Simulation summary

Au₂GeNiO₄ (P2/m)
functional: r2SCAN+U (on a learned potential's structures, which DFT didn't relax again where its forces were small, with any size correction from that potential's own relaxations)
remark: here with no correction for the supercell's size
migration barrier for O by vacancies in all three directions: 4.07 eV

anatase (O₂Ti)
functional: r2SCAN+U (on a learned potential's structures, which DFT didn't relax again where its forces were small, with any size correction from that potential's own relaxations)
migration barrier for O by vacancies in all three directions: 1.36 eV

CaCrLaO₆Ti (Pc)
functional: r2SCAN+U (on a learned potential's structures, which DFT didn't relax again where its forces were small, with any size correction from that potential's own relaxations)
migration barrier for O by vacancies in all three directions: 0.80 eV

1:2 ordered perovskite Ba₃MgO₉Ta₂
functional: r2SCAN (on a learned potential's structures, which DFT didn't relax again where its forces were small, with any size correction from that potential's own relaxations)
migration barrier for O by vacancies in all three directions: 1.85 eV